Simulation summary

| Crystal | Space group | Case | Functional | Remark | Substitutional energy [eV] |
|---|---|---|---|---|---|
| HfAuIn | P6̄m2 | substitutional copper on the gold site, substitution level 1/12 | r2SCAN | - | 0.50 |
| Sc₂GeTe₄ | C2/m | substitutional lead on the germanium site, substitution level 1/5 | PET-MAD-S 1.6 (machine-learned potential) | - | -0.82 |
| Co₂Al₅ | P6₃/mmc | substitutional germanium on the aluminum site (next to 10 Al and 3 Co), substitution level 1/20 | vdW-DF-cx | doubtful: it includes the strain energy of another functional's geometry | 0.67 |
| MoAl₅ | R3̄c | substitutional arsenic on the aluminum site (next to 9 Al and 3 Mo), substitution level 1/40 | OFR2 | doubtful: it includes the strain energy of another functional's geometry | 1.13 |
| NbVSb₄ | Cm | substitutional tantalum on the niobium site, substitution level 1/6 | PBEsol | - | 0.39 |
| Ti₆Pt₇Al₁₆ | Fm3̄m | substitutional hafnium on the titanium site, substitution level 1/6 | r2SCAN+SOC | doubtful: it includes the strain energy of another functional's geometry | -0.30 |
| TiNbZnSn | Pmmm | substitutional lead on the tin site, substitution level 1/8 | PET-OMat-S (machine-learned potential) | - | 0.99 |
| Cd3ZnS2Te2 | Pm | As substituting for S (next to 4 Cd), 1 in 8 | r2SCAN+D4+SOC | doubtful: it includes the strain energy of another functional's geometry | 2.23 |
| CsSiTe₃ | Cc | substitutional iodine on the tellurium site (site 2 of 6), substitution level 1/24 | PET-OMat-S (machine-learned potential) | - | 0.15 |
| NbTe₄ | C2/c | substitutional iron on the niobium site, substitution level 1/6 | r2SCAN | doubtful: it includes the strain energy of another functional's geometry | 2.47 |
| ZrCo₄Au | F4̄3m | substitutional aluminum on the cobalt site, substitution level 1/16 | PBEsol | - | -0.90 |
| Ru6ZnSi5 | C2/m | As substituting for Si (site 1 of 3), 1 in 10 | r2SCAN | - | 1.52 |
| MnPtPd₂ | P4/mmm | substitutional chromium on the manganese site, substitution level 1/8 | r2SCAN | - | 0.93 |
| ordered HfNbS₃.₅Te₀.₅ | Cm | substitutional nitrogen on the sulfur site (site 2 of 7), substitution level 1/14 | HSE06+D3(BJ) | doubtful: it includes the strain energy of another functional's geometry | 0.89 |
| wurtzite-stannite Cu₂ZnSnS₄ | - | substitutional lead on the tin site, substitution level 1/4 | r2SCAN | - | 0.82 |
| Nb₂WCo₉ | P4/mmm | substitutional tantalum on the niobium site, substitution level 1/8 | HSE06 | - | -0.37 |